Computed values

When a neutral Rh vacancy in Ta2Nb5Rh in I4/mmm (32-atom cell, from the pure elements) is calculated with DFT (PBEsol), the formation enthalpy is 4.24 eV.
We ran DFT (PBEsol) on NbCoCuIn in F-43m and found that its B_0 is 180 GPa.
We ran MS0 on HfTiWGe6 in P2 and found that its density of states within about 0.4 eV of the Fermi energy is 0.312 states/eV per atom.
When the (001) face of SrNi4P2 in P42/mnm (7.0 Å slab) is calculated with DFT (r2SCAN), the average nearest-neighbor distance ⟨d_NN⟩ is 2.329 Å, the distance between the top and bottom atomic planes of the slab is 6.359 Å and the shortest interatomic distance is 2.164 Å.